HSE06 gives CsRb2EuF6 (C2/m) a calculated smallest direct gap of 5.23 eV.
HSE06 gives lithium strontium manganese chloride (Li2SrMnCl6) (R3) a calculated smallest direct gap of 5.95 eV.
HSE06 gives C7H10N6O8S (P-1) a calculated smallest direct gap of 2.64 eV and a calculated Eg (with SOC) of 2.62 eV.
HSE06 gives rubidium calcium bismuth iodide (RbCaBiI6) (P312) a calculated smallest direct gap of 3.59 eV, a calculated Eg (with SOC) of 2.43 eV and a calculated direct band gap with SOC of 2.45 eV.
HSE06 gives potassium sodium gallium phosphide (K2NaGaP2) (Ibam) a calculated smallest direct gap of 2.26 eV and a calculated Eg (with SOC) of 2.26 eV.
HSE06 predicts that bismuth tin selenide (Bi6SnSe10) (R-3m) has a calculated smallest direct gap of 0.74 eV, a calculated Eg (with SOC) of 0.09 eV and a calculated direct band gap with SOC of 0.09 eV.
HSE06 predicts that lanthanum cobalt rhodium oxide (La2CoRhO6) (C2/m) has a calculated smallest direct gap of 1.08 eV.
HSE06 predicts that lead indium chloride (Pb3In2Cl8) (C2/m) has a calculated smallest direct gap of 2.85 eV, a calculated Eg (with SOC) of 2.46 eV and a calculated direct band gap with SOC of 2.46 eV.
HSE06 gives GeSb4S7 (P-3m1) a calculated smallest direct gap of 0.79 eV, a calculated Eg (with SOC) of 0.70 eV and a calculated direct band gap with SOC of 0.70 eV.
HSE06 gives RbNaSrBr4 (P21/m) a calculated smallest direct gap of 5.11 eV and a calculated Eg (with SOC) of 5.03 eV.
HSE06 gives Sr2ZnPtO6 (C2/m) a calculated smallest direct gap of 0.68 eV.
r²SCAN+U+rVV10 predicts that potassium calcium manganese chloride (K2CaMnCl6) (R-3) has a calculated smallest direct gap of 4.92 eV.